Simulation summary

CaYIr2Ga (0 1 0) surface (Imm2, no. 44), 8.6 Å film | PBEsol (remark: doubtful) | average DOS within approximately ±0.2 eV of the Fermi level 0.565 states/eV per atom
Zr4V8W4CN7 (Fmm2, no. 42) | r2SCAN | average DOS within approximately ±0.4 eV of the Fermi level 0.462 states/eV per atom | formation energy referenced to the Pmma phases of ZrV2WN2 and ZrV2WC2 2.014 meV atom⁻¹